First-principles data

LDA gives o-Hf₀.₅Zr₀.₅O₂ (Pca2₁, polar) (Hf₁₆Zr₁₆O₆₄ SQS (one configuration), (101) film, in-plane strain +2% biaxial, single domain, long axis labelled 1, polarization axis labelled 3 with its sense taken from the fluorite parent) (remark: not checked against measurements) a substrate-clamped piezoelectric constant d33,f in the out-of-plane direction of -2.07 pm/V. HSE06 ΔSCF predicts that a Si atom (bonded to 1 F at 1.58 Å and 3 O at 1.60 to 1.62 Å; bonded to the added F; 3.8 Å into the amorphous SiO2 from the interface) at an O dangling bond (backed by one Si) with F in place of the O (charge 0; 5.4 Å into the amorphous SiO2 from the interface) in a stack of atomistic model 3 of SiO₂ on the (001) surface of silicon (remark: atoms' shifts narrowly missed their lab check; one small model of the interface; the frozen core made Si's shifts 12% too large in test molecules) has a defect-induced shift in the Si 2p binding energy of the same atom of 0.67 eV. HSE06 on r²SCAN+rVV10 geometries gives a t-Hf₀.₅Zr₀.₅O₂ (110) slab in vacuum (P42/nmc, 8 cation layers) (indexed with a = 3.6 Å, b = 3.6 Å, c = 5.2 Å, alternating Hf/Zr layers, no adsorbates) (remark: this method missed its lab check; it may have no barrier to the lower form; only metastable; the k-mesh can miss a band edge) an ionisation energy I from bulk Ev (mean of top and bottom faces) of 8.70 eV. LC-ωPBE-D3(BJ)/SMD//B3LYP-D4 with no outer waters gives the complexation equilibrium [Co(H₂O)₆]²⁺ + C₅H₈NO₂⁻ ⇌ [Co(C₅H₈NO₂)(H₂O)₄]⁺ + 2 H₂O in water (ligand, in any protonation state: L-prolinate) (remark: the same calculation in ωB97M-V/SMD missed its lab check; the method's mean absolute error on like measurements is 8.8 log units) a log10 of the association constant at 25 °C of 14.5. r²SCAN+rVV10//rev-vdW-DF2 predicts that the surface reaction Mo(CO)₆(ads) → Mo(CO)₅(ads) + CO(ads) on Mo(110) at an initial CO coverage of 4.6 nm⁻² (cell cross-section 1.75 nm^2) (remark: the same calculation in rev-vdW-DF2 missed its lab check on clean surfaces' barriers; the barrier may be too high, as the path starts above the reactants' lowest state) has an activation energy (Ea) relative to the adsorbed reactant state of 0.42 eV, a transition-state energy referenced to the vapor-phase reactant of -4.36 eV and a difference in gas-referenced transition-state energy between the covered and clean surfaces (covered − clean) of 0.79 eV. r²SCAN+rVV10 gives the reaction O-H* + O-Hf(NMe2)3* → (O)2Hf(NMe2)2* + HNMe2 (later ligand exchange; following O-H* + Hf(NMe2)4 → O-Hf(NMe2)3* + HNMe2; the grafted Hf is bonded to one O and two OH of the surface) on hydroxylated hexagonal-phase La₂O₃ (0001) (OH coverage = 10.0 nm⁻²) (periodic surface cell, 1.20 nm²) a Bader charge on the reacting O atom in the transition state of -1.36 e, a Bader charge on the reacting H atom in the transition state of 0.55 e, a Bader charge on the reacting Hf atom in the transition state of 2.60 e and a Bader charge on the reacting N atom in the transition state of -1.23 e. RPBE//rev-vdW-DF2 gives CpH adsorbed on Si-terminated TiSi(210) (axes b < c < a) (remark: the same calculation in rev-vdW-DF2 missed its lab check) an adsorbate binding energy (negative = attractive) of 0.28 eV and a formation energy relative to CH₄(g) and H₂(g) of 6.78 eV. HSE06 on r²SCAN+rVV10 geometries predicts that the 180° ferroelectric domain wall parallel to (010) in the polar orthorhombic (Pca2_1) phase of Hf₀.₅Zr₀.₅O₂ (with the tetragonal pattern reversed and the polar layers shifted by half a cell, cations ordered in planes that alternate along c) (remark: not checked against measurements) has a domain wall energy of 362.3 mJ/m² and a barrier for the whole wall to move one step, with oxygen staying in its cation tetrahedron of 292.1 mJ/m². r²SCAN+rVV10 predicts that SiMe2Cl2 adsorbed on α-cristobalite SiO2(101) with 2.4 OSiMe3 and 2.4 OH per nm² (associative (non-dissociative) adsorption at 0.61 nm⁻²) (remark: not checked against measurements; one of several forms of this termination) has an electronic adsorption energy ΔE_ads, exothermic negative of -0.42 eV. a mean-field microkinetic model on rev-vdW-DF2 (worse than guessing on published processes) gives CoSi thermal ALD with alternating CoCl₂ and SiH₃Cl pulses, CoCl₂ first, on CoSi(100) with mixed Co–Si termination (doses: 10 Pa for 2 s then 100 Pa for 10 s, with 5 s purges) (remark: this model missed its lab check; growth from the precursor alone may be false; some by-products' volatility is assumed; unlimited, CVD-like growth from an endless supply of gas, off the film's composition; the amount may depend on the film's assumed reach) a net number of Co atoms deposited per unit area per cycle at 400 °C of 42 atoms/nm² and a net number of Si atoms deposited per unit area per cycle at 400 °C of 84 atoms/nm². PBE0-D3(BJ) predicts that the gas-phase reaction GeH2(NMe2)2 → GeH(NMe2)2 + H has a Ge-H bond length to the leaving ligand in the reactant of 1.539 Å, a total Wiberg-Mayer bond order to the leaving ligand of 0.89, a relaxed force constant of the bond that breaks of 253 N/m, a Bader charge of the leaving ligand in the reactant of -0.37 e and a De (frozen fragment geometries) of 346 kJ mol⁻¹. r²SCAN+rVV10 predicts that MeOH adsorbed on fluorinated α-Al2O3(0001), with 15.3 bridging F per nm² (associative (non-dissociative) adsorption at 0.73 nm⁻²) has an adsorption-induced deformation energy of the surface of 0.03 eV, an adsorbate strain energy (distortion/interaction analysis) of 0.00 eV, an interaction energy (E_int) of the distorted fragments, adsorbate and surface of -0.28 eV, an adsorption energy contribution from nonlocal vdW correlation of -0.13 eV, a zero-point energy change upon adsorption (ΔZPE) of 0.03 eV and an ω_max of the adsorbate (harmonic) of 3816 1/cm. HISS predicts that interstitial H adjacent to the O vacancy in β-Ga₂O₃ (space group No. 12) (4-coordinate O site, mean O–Ga bond length 2.01 Å, spin-only moments 0 μB (charge +3) and 1 μB (charge +2), charge +2 in a higher-lying local minimum) (remark: one charge is never the lowest (negative U); the pair isn't bound at some charges; the host also self-traps holes; such values missed their lab check) has a vertical emission energy for recombination of a valence band hole with the defect in charge state +2 of 3.07 eV. r²SCAN gives an O atom (bonded to 2 In and 2 Zn; 3.80 Å from the defect) at an O vacancy (charge +2; the missing O was bonded to 1 In and 3 Zn; nearest metals Zn at 2.2 Å, In at 2.4 Å, Zn at 2.8 Å, Ga at 3.0 Å and Zn at 3.0 Å) in amorphous In-Ga-Zn-O (In:Ga:Zn = 1:3:6) (remark: not checked against measurements; a learned potential made the glass; without the cell's charged background, about 0.2 eV higher per unit of positive charge; with the core hole its sign may differ) an O 1s binding energy shift without final-state effects, relative to the O average in the defect-free film of 0.08 eV and an initial-state contribution to the O 1s binding energy shift, referenced to the same atom with no defect present of -0.06 eV. PBEsol (partly with r²SCAN force constants) + T-matrix and Boltzmann transport gives oxygen vacancies in m-HfO₂ (threefold O site, neutral, 1e20 defects/cm³, 300 K, relaxation-time approximation) (remark: the same calculation in r2SCAN missed its lab check; the host's anharmonic force constants fit less well than usual; a lower structure may have been missed; this charge state may not be the stable one) a frequency at which the cumulative κL reaches 50% of its total of 2.2 THz and a phonon MFP at 50% thermal conductivity accumulation of 38 nm. LAK predicts that Ga (space group No. 63) (remark: not checked against measurements; the lattice has imaginary phonons at 295 K in one or more functionals) has a ballistic conductance per unit area across the (001) plane of 1.21 ×10¹⁵ S/m², a ballistic conductance per unit area across the (100) plane of 0.862 ×10¹⁵ S/m², a ballistic conductance per unit area across the (010) plane of 0.940 ×10¹⁵ S/m², a ballistic conductance per unit area across the (110) plane of 0.878 ×10¹⁵ S/m², a ballistic conductance per unit area across the (101) plane of 1.07 ×10¹⁵ S/m² and a ballistic conductance per unit area across the (011) plane of 1.14 ×10¹⁵ S/m².